Computed values

When one Kr atom in Zr2Al2O7 with an amorphous structure is calculated with transition-state theory on PBE0-D3(BJ) on r2SCAN+rVV10 geometries (remark: not checked against measurements; a learned potential made the glass; uncertain by an order of magnitude or more; a real film may be far more permeable; in some cells the gas only turns or shifts at the saddle, or a lower path may be missing, or what the saddle joins is unconfirmed, or the barrier is only a lower bound for its path), the log10 of the permeability in mol/(m s Pa) (dilute gas, 25 °C, median over 5 cells) is -116.6, the log10 of the permeability in mol/(m s Pa) (dilute gas, 200 °C, median over 5 cells) is -78.9 and the log10 of the permeability in mol/(m s Pa) (dilute gas, 400 °C, median over 5 cells) is -59.8.
We ran r2SCAN+rVV10 on the band of the antisymmetric C-H stretch of CH3 bonded to Si (4 modes per cell) at the reacting site after the step O-H* + SiMe3(OEt) → O-SiMe2(OEt)* + CH4 on OH-terminated amorphous SiO2 (4.1 OH nm⁻²) (1.5 nm² supercell) (remark: such values missed their lab check in r2SCAN+rVV10; one small patch, and a learned potential made the glass; the product may have lower forms) and found that its harmonic wavenumber (intensity-weighted mean) is 3113 cm-1, its anharmonic wavenumber (Morse estimate) is 2987 cm-1 and its harmonic wavenumber with D in place of H is 2302 cm-1.
We ran TASK on r2SCAN geometries on InAlP2 (P-4m2) with Cd on 12.5% of the Al sites (1.4×10²¹ cm⁻³) (ordered alloy, periodic array of neutral dopants, at the undoped r2SCAN lattice, no spin-orbit coupling) (remark: the same calculation in HSE06 missed its lab check; the band is ill-defined at some k-points; the mass is rough, as the band is strongly mixed) and found that its optical effective mass of the holes is 0.660 m_e and its unscreened plasma energy is 1.69 eV.
We ran LAK on r2SCAN geometries on an O atom (bonded to 1 In, 1 Ga and 1 Zn; 2.73 Å from the defect) at an O vacancy holding one H (charge -1; as H on metal; the missing O was bonded to 1 In, 2 Ga and 1 Zn; nearest metals Ga at 1.5 Å, Zn at 1.7 Å, In at 2.4 Å, Ga at 2.5 Å and Ga at 2.9 Å) in amorphous InGaZnO4 (remark: such values missed their lab check; a learned potential made the glass; it may ionize in a larger cell; metals trap two of the electrons, and in HSE06 such forms are almost never as stable as charge +1) and found that its quadrupole coupling C_Q of ¹⁷O is 4.85 MHz.
We ran DD-PBE0 on O_i defect in amorphous In-Ga-Zn oxide, cation ratio In:Ga:Zn = 1:1:4 (site that relaxes to a peroxide ion in charge state 0, with one O bonded to Zn at 2.00 Å and In at 2.20 Å and the second O to two Zn at 1.97 and 1.99 Å, EF = E_CBM, μ referenced to ½O2) (remark: a learned potential made the glass; not checked against measurements, and a related check on crystals missed; one site in one model; includes a lasting rearrangement of the glass) and found that its formation energy (charge -2) is -2.07 eV.
When Ru_i in amorphous TeO2 (q = +3, midgap Fermi level, mean over the most stable site in each supercell) is calculated with HSE06 on r2SCAN geometries (remark: not checked against measurements; a learned potential made the glass), the solution energy (against a free Ru atom) is -4.41 eV.
We ran HISS on an oxygen vacancy (V_O) in the vicinity of the β-Ga2O3(-201)/amorphous SiO2 interface (site 1.0 Å deep in the β-Ga2O3 layer from interface 1) (remark: one site in one model; shallow levels aren't counted) and found that its stable charge with the Fermi level at the VBM of β-Ga2O3 is 2 e and its stable charge with the Fermi level at the CBM of β-Ga2O3 is 0.00 e.
We ran transition-state theory on HSE06-D3(BJ)//r2SCAN+rVV10 on the reaction AsH3(g) → AsH2* + H* (dissociative adsorption; AsH2 goes to the In atom and H to the As atom) at two bonded surface atoms (bare In and bare As) on unpassivated clean GaAs(110) surface (surface cell area 1.35 nm²) (remark: r2SCAN+rVV10 missed its lab check on barriers) and found that its log10 of the rate of crossing the barrier in s⁻¹ (from the gas at 1 Torr, per free site, 400 °C) is -1.5, its log10 of the rate of crossing the barrier in s⁻¹ (from the gas at 1 Torr, per free site, 550 °C) is -0.7, its log10 of the rate of crossing the barrier in s⁻¹ (from the gas at 1 Torr, per free site, 700 °C) is -0.1, its log10 of the rate constant of crossing the barrier in s⁻¹ (from the adsorbed state, 400 °C) is 3.1, its log10 of the rate constant of crossing the barrier in s⁻¹ (from the adsorbed state, 550 °C) is 4.8 and its log10 of the rate constant of crossing the barrier in s⁻¹ (from the adsorbed state, 700 °C) is 6.0.
We ran DFT (r2SCAN) on an O atom (bonded to 1 Ga and 3 Zn; 3.48 Å from the defect) at an O vacancy (charge +2; the missing O was bonded to 2 Ga and 1 Zn; nearest metals Zn at 2.1 Å, Ga at 2.1 Å, Ga at 2.5 Å, Ga at 3.1 Å and Ga at 3.7 Å) in gallium zinc oxide (amorphous, 1 Ga per 1 Zn) (remark: not checked against measurements; a learned potential made the glass; includes a lasting rearrangement of the glass; without the cell's charged background, about 0.2 eV higher per unit of positive charge; with the core hole its sign may differ) and found that its initial-state O 1s binding-energy shift (relative to its element's mean in the defect-free film) is 0.08 eV and its initial-state O 1s binding-energy shift (relative to the same atom without the defect) is 0.27 eV.
We ran rev-vdW-DF2 on the band of the Al-C stretch of CH3 bonded to Al and Mo (mixed with the Mo-C stretch of CH3 bonded to Al and Mo; one mode per cell) at the reacting site after the step AlHMe2 → AlMe2* + H* on adsorbate-free Mo(110) (1.1 nm² supercell) (remark: the product may have lower forms) and found that its mean length of the stretching bonds is 2.099 Å.
When the gallium–magnesium complex (Ga_Al–Mg_Al) in theta-alumina (charge 0, spin 1/2, on the Al site with 4 O at a mean 1.77 Å and the Al site with 6 O at a mean 1.93 Å, about C1 symmetry, nucleus: Ga with 4 O at 1.82 to 1.84 Å, part of the defect, 4.23 Å from the atom with the most spin) is calculated with r2SCAN on HSE06 geometries (remark: HSE06, which gave the structure, may spread the hole too far), the quadrupole coupling eQVzz/h of ⁶⁹Ga is 16.5 MHz and the net spin on the atom (in its Voronoi cell) is -0.001 electrons.
When an O atom (bonded to 3 Ga; 2.98 Å from the defect) at an O vacancy (charge +2; the missing O was bonded to 3 Ga; nearest metals Ga at 2.2 Å, Ga at 2.5 Å, Ga at 2.6 Å, Ga at 3.1 Å and Zn at 3.1 Å) in amorphous Ga-Zn oxide (Ga:Zn = 5:1) is calculated with DFT (r2SCAN) (remark: not checked against measurements; a learned potential made the glass; without the cell's charged background, about 0.2 eV higher per unit of positive charge; with the core hole its sign may differ), the initial-state O 1s binding-energy shift (relative to its element's mean in the defect-free film) is 0.34 eV and the initial-state O 1s binding-energy shift (relative to the same atom without the defect) is 0.34 eV.
We ran HSE06 on r2SCAN geometries on CdTe (F-43m) with As replacing 3.12% of the Te atoms (4.5×10²⁰ cm⁻³) (periodic dopant array, charge state q = 0, cell fixed to the undoped r2SCAN+rVV10 lattice, no SOC) (remark: not checked against measurements) and found that its Fermi level below the valence band edge (undoped host with as many holes in jellium) is 0.133 eV.
When a Zr atom (in C9H17N2Zr; bonded to 2 N and 5 C, and to Si of the surface) of the adsorbed product of the step Si-H* + ZrCp(NMe2)3 → Si-Zr(C5H5)(NMe2)2* + HNMe2 on H/Si(100)-(2×1) (1 ML, one H per dimer atom) (adsorbate coverage of 0.85 per nm²) is calculated with HSE06 ΔSCF on r2SCAN+rVV10 geometries (remark: not checked against measurements; the product may have lower forms; less sure for a transition metal in a compound), the core-level Zr 3d5/2 binding-energy shift (relative to Zr bonded to 3 N and 5 C in gaseous ZrCp(NMe2)3) is -0.27 eV.
We ran r2SCAN+rVV10 on a shorted metal-ferroelectric-metal structure of Pca2_1 Hf0.5Zr0.5O2(001) with Ti-terminated TiN(111) as top and bottom electrodes (8-cation-plane film, ordered alloy, TiN (rock salt) strained in-plane to the film, abrupt interfaces, single domain, P referenced to cubic fluorite, Al replacing the metal in the electrode's interfacial plane at the top interface, P pointing away from the top interface) (remark: not checked against measurements; the film became distorted at an interface) and found that its out-of-plane zero-field polarization of the structure in the film's middle (counted from cubic fluorite) is 51.5 μC/cm², its electric displacement field in the film's middle is 50.4 μC/cm², its out-of-plane strain in the film's middle (relative to the bulk at the same in-plane lattice) is 0.2 % and its mean out-of-plane polar cation-anion offset in the bulk is 0.29 Å.
We ran DD-PBE0 on HSE06 geometries on the zinc–zirconium complex (Zn_Ga–Zr_Ga) in beta-gallium oxide (charge +1, spin 1/2, on the Ga site with 4 O at a mean 1.84 Å and the Ga site with 6 O at a mean 2.00 Å, about C1 symmetry, nucleus: O with 3 Ga at 1.87 to 2.03 Å, 2.38 Å from the atom with the most spin) and found that its isotropic ¹⁷O hyperfine coupling a is -56.1 MHz, its axial ¹⁷O hyperfine coupling b (A∥ = a + 2b) is -41.7 MHz, its quadrupole coupling eQVzz/h of ¹⁷O is 1.02 MHz and its net spin on the atom (in its Voronoi cell) is 0.246 electrons.
When the ligand transfer F* + Si(CH3)3(NMe2) → NMe2* + SiF(CH3)3, which hands NMe2 to a top Sc atom (originally bonded to 5 F) on ScF3(100) at its fivefold site (1.62 nm² cell) is calculated with r2SCAN+rVV10 (remark: not checked against measurements), the adsorption energy before reaction (negative if bound) is -1.77 eV, the reaction energy (from the separated reactants to the adsorbed products, before desorption) is -0.52 eV and the reaction energy (from the separated reactants to the separated products, in the surface's lowest form found) is -0.01 eV.
We ran r2SCAN ΔSCF on the O atom (of those within 4 Å) whose 1s level changes most at an O vacancy holding one H (charge +1) in indium gallium oxide (amorphous, 1 In per 5 Ga) (remark: not checked against measurements; a learned potential made the glass; without the cell's charged background, about 0.2 eV higher per unit of positive charge; some sites aren't minima in HSE06; some sites include a lasting rearrangement of the glass) and found that its core-level O 1s binding-energy shift (relative to its element's mean in the defect-free film, mean over 24 sites) is 0.27 eV, its core-level O 1s binding-energy shift (relative to its element's mean in the defect-free film, lowest of 24 sites) is -0.51 eV, its core-level O 1s binding-energy shift (relative to its element's mean in the defect-free film, highest of 24 sites) is 0.86 eV, its core-level O 1s binding-energy shift (relative to its element's mean in the defect-free film, mean over the 11 sites where it's bonded to 3 Ga) is 0.26 eV and its core-level O 1s binding-energy shift (relative to its element's mean in the defect-free film, mean over the 10 sites where it's bonded to 1 In and 2 Ga) is 0.26 eV.
We ran LAK ΔSCF on r2SCAN geometries on an N atom (bonded to 5 Ti at 2.06 to 2.10 Å; 3.0 Å from the defect's centre; 4.3 Å into the electrode from the electrode's other outer plane) at an N vacancy (4.3 Å into the electrode from the electrode's outer plane) in a stack of TiN(001)/a-HfO2/TiN(001) (+5.2 O/nm²) (remark: atoms' shifts narrowly missed their lab check; one small model of the interface; the stack has a lower, rebuilt form; includes a wider rearrangement of the stack) and found that its core-level N 1s binding-energy shift (relative to the same atom without the defect) is -0.69 eV.
When a Zn atom (bonded to 4 O; 3.79 Å from the defect) at an O vacancy holding two H (charge +2; as one H on metal and a hydroxyl; the missing O was bonded to 1 In and 2 Ga; nearest metals Ga at 1.9 Å, In at 2.1 Å, Ga at 2.5 Å, In at 3.1 Å and Ga at 3.5 Å) in amorphous In-Ga-Zn oxide (In:Ga:Zn = 2:3:1) is calculated with DFT (r2SCAN) (remark: such values missed their lab check; a learned potential made the glass), the quadrupole coupling C_Q of ⁶⁷Zn is 26.3 MHz and the field-gradient asymmetry η is 0.38.
We ran LC-ωPBE-D3(BJ)/SMD//B3LYP-D4 on the oxidation of the Ge-H bond in the SiGe cluster model Ge(GeH3)(SiH3)2-H by aqueous peracetic acid (3 additional explicit water molecules, 1 M etchant, single-step oxidation) (remark: this method missed its lab check) and found that its Gibbs energy of the reactant complex relative to the separated reactants (25 °C) is 17.8 kJ/mol, its Gibbs energy of the transition state relative to the separated reactants (Ge-O forms, H-O forms, Ge-H breaks and O-O breaks, 25 °C) is 137.3 kJ/mol and its Gibbs energy of the product complex relative to the separated reactants (25 °C) is -334.4 kJ/mol.
We ran PW6B95-D3(BJ)//ωB97X-D3(BJ) on the formation of RhOCl(PF3)2 and N2 from RhCl(PF3)2 and N2O by gas-phase O-atom transfer (remark: the same calculation in ωB97M-V missed its lab check on activation energies; spin-contaminated; a lower saddle may exist; a far lower saddle may exist) and found that its activation enthalpy at 298 K (from separated reactants, singlet path) is 143.5 kJ/mol.
When a 3-layer stack of α-In2Se3-type Ga2Se3 (fourfold side down) in AbBcA BcCaB CaAbC stacking (sites lettered from the bottom, anions in capitals) is calculated with optB86b-vdW (remark: not checked against measurements; rough, as the gap is nearly or fully closed), the valence band maximum relative to the vacuum above is -6.144 eV and the conduction band minimum relative to the vacuum above is -6.267 eV.
When a surface O atom (bonded to H and 3 La; donating an H bond to O; 0.8 Å below the adsorbate-free surface's top heavy atom) beside reacted HCOOH (split into CHO2 (on La) and H (on O)) on hydroxylated hexagonal La2O3(0001) with a surface OH concentration of 10.0 × 10¹⁴ cm⁻² (adsorbate coverage of 0.83 per nm²) is calculated with r2SCAN on r2SCAN+rVV10 geometries (remark: one of several forms of this termination; the surface is metastable, as it has a lower form; other products may be lower; a little less sure, as it converged slowly), the Bader charge of O (with the core hole, counting its charge) is -0.88 e.
We ran ωB97M-V/SMD//B3LYP-D4 on the aqueous oxidation of the Ge-Ge bond of GeH2(OH)-GeH3 (a cluster model of germanium) by ClO⁻ (3 further explicit waters, etchant at 1 mol/L, multistep oxidation) (remark: this method missed its lab check; no saddle was found, so a constrained structure stands in for it; in ωB97M-V/SMD it lies below a neighboring minimum, so is no barrier from that side) and found that its Gibbs energy of the first transition state relative to the separated reactants (Ge-O forms, 25 °C) is 29.7 kJ/mol.
When the reaction Ni(CH2CHCH2)(Cp)* → Ni(CH2CHCH)(Cp)* + H* on Ni/Si-terminated NiSi(111) precovered with 2.6 H per nm² (1.16 nm² surface supercell) is calculated with r2SCAN+rVV10//rev-vdW-DF2 (remark: the same calculation in rev-vdW-DF2 missed its lab check on clean surfaces' barriers; the layer rearranges into a higher form than its reference, and a lower one may exist; the surface itself rearranges), the activation barrier from the adsorbed reactant is 1.04 eV.
When an O atom (bonded to H and C; donating an H bond to O) of intact adsorbed hexafluoroacetylacetone (enol) on bare anatase-phase TiO2 (101) substrate (adsorbate coverage of 0.86 per nm²) is calculated with r2SCAN+rVV10 (remark: at best metastable, as a reacted form is lower), the bond length O-H is 0.97 Å, the bond length O-C is 1.39 Å, the hydrogen-bond length from H to its acceptor (donated to O) is 2.21 Å and the height above the adsorbate-free surface's top heavy atom is 2.0 Å.
When the reaction H2* + Cl* → HCl* + H* on Al-terminated RuAl(100) precovered with 5.6 Cl per nm² (1.07 nm² surface supercell) is calculated with rev-vdW-DF2 (remark: this method missed its lab check on clean surfaces' barriers; the search may have missed a lower arrangement of the layer), the activation barrier from the separately adsorbed reactants is 1.10 eV.
When a Ga atom (bonded to 4 O at 1.84 to 1.88 Å) in gallium zinc oxide (amorphous, 2 Ga per 1 Zn) (pristine structure from quench run 5) is calculated with LAK on r2SCAN geometries (remark: such values missed their lab check; a learned potential made the glass), the quadrupole coupling C_Q of ⁷¹Ga is 33.0 MHz.
We ran r2SCAN-D4/SMD//B3LYP-D4 on the aqueous Zr(OH)3-OZr(OH)3 + HF2⁻ reaction (Zr–O cleavage, ZrO2 cluster model) (with 4 extra explicit water molecules and 1 M etchant, route where the new group first attaches to the metal) (remark: this method missed its lab check; the metal has fewer neighbors than in many solids, so may react far more easily than its film; the metal may hold too few waters; ωB97M-V's barriers on metals are below measured ones; forms with a further bridge, which can be much lower, were left out) and found that its Gibbs energy barrier at 25 °C (largest rise from the reactants or any minimum reached first) is 48.6 kJ/mol and its log10 of the Eyring rate per bond in s⁻¹ (25 °C, 1 mol/L of etchant) is 4.3.
When an ordered monolayer of the carboxylic acid C7H5F9O2 (R-COOH → RCOO* + ½ H2, R = 1H,1H,2H,2H-perfluorohexyl) on bare Co(0001) substrate is calculated with rev-vdW-DF2 (remark: this kind of calculation missed its lab check), the packing density with the lowest energy per molecule (out of 2.72, 3.17 and 3.81) is 3.17 molecules/nm².
We ran DLPNO-CCSD(T)/CBS//B3LYP-D4 plus ωB97M-V/SMD solvation on aqueous-phase Si–N bond breaking by HF in silicon nitride modeled by the SiF3-N(SiH3)2 cluster (2 additional explicit water molecules, 1 M etchant, associative mechanism) (remark: this method missed its lab check; the change with temperature is unreliable; ωB97M-V's Si-N barriers are far below those from measured etch rates) and found that its log10 of the Eyring rate per bond in s⁻¹ (80 °C, 1 mol/L of etchant) is 4.6.